First-principles data

DFT (r2SCAN) run on CaB6 (Pm-3m), (110) face, 11.7 Å film finished: mean nearest-neighbour (NN) spacing = 1.854 angstrom, film thickness (nucleus to nucleus) = 10.48 angstrom, shortest nearest-neighbor distance = 1.637 angstrom
DFT (r2SCAN) run on Lu2S3 (R-3c), (0001) surface, 12.0 Å film finished: mean nearest-neighbour (NN) spacing = 2.615 angstrom, film thickness (nucleus to nucleus) = 9.258 angstrom, shortest nearest-neighbor distance = 2.552 angstrom
DFT (PBE) run on In, slab cut parallel to the (0001) plane, about 14 Å thick, with Bi for the outermost In finished: mean nearest-neighbour (NN) spacing = 3.353 angstrom, separation of the outermost nuclei along the surface normal = 11.35 angstrom, nearest-neighbor distance between a substituted site and the rest of the film = 3.391 angstrom
DFT (PBEsol) run on Ba2AgSb (Fm-3m), (110) surface, 11.6 Å film finished: mean nearest-neighbour (NN) spacing = 3.436 angstrom, film thickness (nucleus to nucleus) = 8.657 angstrom, shortest nearest-neighbor distance = 3.408 angstrom
rev-vdW-DF2 run on SnMgO2 (Aem2), nanosheet, 3 layers finished: mean nearest-neighbour (NN) spacing = 2.064 angstrom, separation of the outermost nuclei along the surface normal = 27.94 angstrom, average interlayer spacing = 10.44 angstrom
DFT (PBE) run on rock salt CrTe, (001) face, 8.6 Å film finished: mean nearest-neighbour (NN) spacing = 2.808 angstrom, film thickness (nucleus to nucleus) = 5.669 angstrom, shortest nearest-neighbor distance = 2.782 angstrom
rev-vdW-DF2 run on 2H graphite (C), nanosheet, 3 layers finished: mean nearest-neighbour (NN) spacing = 1.425 angstrom, separation of the outermost nuclei along the surface normal = 6.703 angstrom, average interlayer spacing = 3.351 angstrom
DFT (PBE) run on WC-type MoN, (11-20) face, 10.1 Å film finished: mean nearest-neighbour (NN) spacing = 2.134 angstrom, film thickness (nucleus to nucleus) = 8.481 angstrom, shortest nearest-neighbor distance = 2.078 angstrom